Calculated properties

compound & functional & remark & trans-sheet penetration energy barrier measured from the as-landed position [eV] \\
\hline
isolated Pb atom on a suspended pristine GaS monolayer & HSE06+rVV10 on r2SCAN+rVV10 geometries & not checked against measurements; assumes that the spin changes freely & 2.71 \\